{"formula": "Mg(NO3)2", "sg": "P-3m1", "xc": "r2SCAN+rVV10", "⟨V_Bader⟩(Mg) [Å³]": 4.6, "⟨V_Bader⟩(N) [Å³]": 5.9, "⟨V_Bader⟩(O) [Å³]": 15.0}
{"formula": "Ca2HfH8", "sg": "Imm2, orthorhombic", "xc": "r2SCAN", "⟨V_Bader⟩(Ca) [Å³]": 12.6, "⟨V_Bader⟩(Hf) [Å³]": 12.5, "⟨V_Bader⟩(H) [Å³]": 8.3}
{"formula": "Mg7Al", "sg": "Fm-3m, cubic", "xc": "r2SCAN", "⟨V_Bader⟩(Mg) [Å³]": 17.9, "⟨V_Bader⟩(Al) [Å³]": 48.6}
{"formula": "β-BaB4O7", "xc": "r2SCAN", "⟨V_Bader⟩(Ba) [Å³]": 21.0, "⟨V_Bader⟩(B) [Å³]": 1.2, "⟨V_Bader⟩(O) [Å³]": 11.6}
{"formula": "K4BeBi2", "sg": "R-3m, rhombohedral", "xc": "r2SCAN+rVV10", "⟨V_Bader⟩(K) [Å³]": 27.1, "⟨V_Bader⟩(Be) [Å³]": 8.4, "⟨V_Bader⟩(Bi) [Å³]": 81.2}
{"formula": "C6H15BaO13P3", "sg": "P-1, triclinic", "xc": "r2SCAN+rVV10", "⟨V_Bader⟩(Ba) [Å³]": 24.5, "⟨V_Bader⟩(H) [Å³]": 2.6, "⟨V_Bader⟩(C) [Å³]": 10.9, "⟨V_Bader⟩(P) [Å³]": 3.5, "⟨V_Bader⟩(O) [Å³]": 18.2}
{"formula": "Y2V4Zn3N3", "sg": "C2/c, monoclinic", "xc": "r2SCAN", "⟨V_Bader⟩(Y) [Å³]": 14.1, "⟨V_Bader⟩(V) [Å³]": 10.7, "⟨V_Bader⟩(Zn) [Å³]": 19.3, "⟨V_Bader⟩(N) [Å³]": 11.1}
{"formula": "V3Fe4Ga", "sg": "R-3m, rhombohedral", "xc": "r2SCAN", "⟨V_Bader⟩(V) [Å³]": 10.4, "⟨V_Bader⟩(Fe) [Å³]": 13.8, "⟨V_Bader⟩(Ga) [Å³]": 14.1}
{"formula": "V6RuIr5", "sg": "Cmmm", "xc": "r2SCAN", "⟨V_Bader⟩(V) [Å³]": 9.2, "⟨V_Bader⟩(Ru) [Å³]": 16.5, "⟨V_Bader⟩(Ir) [Å³]": 18.6}
{"formula": "Ho2Co2Al", "sg": "Immm, orthorhombic", "xc": "r2SCAN", "⟨V_Bader⟩(Ho) [Å³]": 16.9, "⟨V_Bader⟩(Co) [Å³]": 20.8, "⟨V_Bader⟩(Al) [Å³]": 15.8}
{"formula": "Ac2B4O9", "sg": "P-1, triclinic", "xc": "r2SCAN", "⟨V_Bader⟩(Ac) [Å³]": 20.6, "⟨V_Bader⟩(B) [Å³]": 1.3, "⟨V_Bader⟩(O) [Å³]": 13.2}
{"formula": "Sc5CdZn4", "sg": "P4/mmm, tetragonal", "xc": "r2SCAN", "⟨V_Bader⟩(Sc) [Å³]": 12.5, "⟨V_Bader⟩(Cd) [Å³]": 29.3, "⟨V_Bader⟩(Zn) [Å³]": 24.9}
{"formula": "RbAg4Br7", "sg": "Immm", "xc": "r2SCAN+rVV10", "⟨V_Bader⟩(Rb) [Å³]": 30.3, "⟨V_Bader⟩(Ag) [Å³]": 17.9, "⟨V_Bader⟩(Br) [Å³]": 32.3}
{"formula": "MnRh4Ga3", "sg": "Pmmm", "xc": "r2SCAN", "⟨V_Bader⟩(Mn) [Å³]": 10.1, "⟨V_Bader⟩(Rh) [Å³]": 16.5, "⟨V_Bader⟩(Ga) [Å³]": 10.9}
{"formula": "NiPt2Au", "sg": "P4mm, tetragonal", "xc": "r2SCAN", "⟨V_Bader⟩(Ni) [Å³]": 10.1, "⟨V_Bader⟩(Pt) [Å³]": 16.0, "⟨V_Bader⟩(Au) [Å³]": 16.7}
{"formula": "Sc5Au6Al", "sg": "Immm, orthorhombic", "xc": "r2SCAN", "⟨V_Bader⟩(Sc) [Å³]": 10.9, "⟨V_Bader⟩(Au) [Å³]": 26.9, "⟨V_Bader⟩(Al) [Å³]": 8.6}
{"formula": "In2GaAlS4", "sg": "I-4, tetragonal", "xc": "r2SCAN+rVV10", "⟨V_Bader⟩(In) [Å³]": 27.8, "⟨V_Bader⟩(Ga) [Å³]": 12.6, "⟨V_Bader⟩(Al) [Å³]": 5.4, "⟨V_Bader⟩(S) [Å³]": 29.8}
{"formula": "CaLa2Pd4Ga3", "sg": "P-4m2", "xc": "r2SCAN", "⟨V_Bader⟩(Ca) [Å³]": 13.2, "⟨V_Bader⟩(La) [Å³]": 23.2, "⟨V_Bader⟩(Pd) [Å³]": 23.8, "⟨V_Bader⟩(Ga) [Å³]": 18.6}
{"formula": "Ca3Mg2Pt3", "sg": "P6_3/mcm, hexagonal", "xc": "r2SCAN", "⟨V_Bader⟩(Ca) [Å³]": 14.7, "⟨V_Bader⟩(Mg) [Å³]": 6.7, "⟨V_Bader⟩(Pt) [Å³]": 38.8}
{"formula": "LiZrPtAl", "sg": "F-43m", "xc": "r2SCAN", "⟨V_Bader⟩(Li) [Å³]": 3.2, "⟨V_Bader⟩(Zr) [Å³]": 14.6, "⟨V_Bader⟩(Pt) [Å³]": 34.4, "⟨V_Bader⟩(Al) [Å³]": 11.2}
{"formula": "ThRu2GeSi", "sg": "I4mm", "xc": "r2SCAN", "⟨V_Bader⟩(Th) [Å³]": 21.3, "⟨V_Bader⟩(Ru) [Å³]": 18.6, "⟨V_Bader⟩(Ge) [Å³]": 16.6, "⟨V_Bader⟩(Si) [Å³]": 13.6}
{"formula": "Ag6AuIn", "sg": "P-6m2, hexagonal", "xc": "r2SCAN", "⟨V_Bader⟩(Ag) [Å³]": 17.3, "⟨V_Bader⟩(Au) [Å³]": 20.4, "⟨V_Bader⟩(In) [Å³]": 18.0}
{"formula": "SrSnSi", "sg": "C2/m, monoclinic", "xc": "r2SCAN", "⟨V_Bader⟩(Sr) [Å³]": 21.0, "⟨V_Bader⟩(Sn) [Å³]": 35.7, "⟨V_Bader⟩(Si) [Å³]": 28.5}
{"formula": "Sr3Pd2Sb4", "sg": "C2/m, monoclinic", "xc": "r2SCAN+rVV10", "⟨V_Bader⟩(Sr) [Å³]": 19.9, "⟨V_Bader⟩(Pd) [Å³]": 22.1, "⟨V_Bader⟩(Sb) [Å³]": 35.0}